| Compound | Symmetry | Case | Theory | Remark | K$_{0}$ [GPa] |
|---|---|---|---|---|---|
| orthorhombic Co$_{3}$Pd | Imm2 | - | MACE-MPA-0 (machine-learned potential) | - | 187 |
| MgUSr2O6 | Fm-3m | - | DFT (r2SCAN) | - | 123 |
| SnGeSe4 | P-42c | - | DFT (PBEsol) | - | 22 |
| orthorhombic chromium antimonate | Cmmm | - | CHGNet 0.3.0 (machine-learned potential) | - | 163 |
| cubic ZrPdAuIn | F$\bar{4}$3m | - | PET-OMat-S (machine-learned potential) | - | 125 |
| TiTa2Mo | Pm-3m | - | EAM (force field) | - | 175 |
| 1T-hafnium diselenide | P$\bar{3}$m1 | - | r²SCAN+D3(BJ) | - | 35 |
| half-Heusler ErNiSb | F$\bar{4}$3m | - | DFT (PBEsol) | - | 93 |
| tetragonal AgAl$_{2}$Te$_{4}$ | P$\bar{4}$2m | - | DFT-LDA | - | 37 |
| La2FeHgO6 | R-3 | - | PET-OMat-S (machine-learned potential) | - | 100 |
| tetragonal YFeCd$_{5}$ | P4/mmm | using the YFeIn$_{5}$ cell parameters | MACE-MPA-0 (machine-learned potential) | - | 48 |
| monoclinic LiC$_{2}$Se$_{2}$ | C2/m | - | DFT (PBEsol) | - | 17 |
| MoNi3Cu4 | P-4m2 | - | DFT-LDA | - | 225 |
| tetragonal MnAl$_{2}$B$_{2}$ | P4/mbm | - | hybrid DFT (HSE06) | doubtful | 155 |
| tetragonal Ta$_{2}$Mo$_{2}$AgCu$_{3}$ | P4mm | - | PET-OMat-S (machine-learned potential) | - | 160 |
| hexagonal SrLiSn | P$\bar{6}$m2 | - | MACE-MPA-0 (machine-learned potential) | - | 27 |